Computed values

| Crystal | Symmetry | Method | Result |
|---|---|---|---|
| Ti6TaSn | Amm2 | DFT-r2SCAN | N_3d(E_F) of Ti in states/(eV·Ti atom) 1.06; N_5d(E_F) of Ta in states/(eV·Ta atom) 1.06; N_5s(E_F) of Sn in states/(eV·Sn atom) 0.013; N_5p(E_F) of Sn in states/(eV·Sn atom) 0.25 |
| LaPdSbH | P3m1 | DFT-r2SCAN | interband imaginary permittivity ε″ at 3 eV 11; interband imaginary permittivity ε″ at 5 eV 8.7 |